Computed values

Task: estimate the hybrid DFT (HSE06) result for InGa$_{5}$P$_{3}$Sb$_{3}$ (P3m1).
Answer: formation enthalpy -0.2 eV/atom

Q: What does DFT (PBEsol) give for RhCu$_{2}$ (C2/m)?
A: The formation enthalpy is 0.1 eV/atom.

Task: estimate the hybrid DFT (HSE06) result for ZrV$_{4}$W (F$\bar{4}$3m).
Answer: formation enthalpy 0.0 eV/atom

Task: estimate the DFT (r2SCAN) result for β-Y2Si2O7 (C2/m).
Answer: formation enthalpy -3.6 eV/atom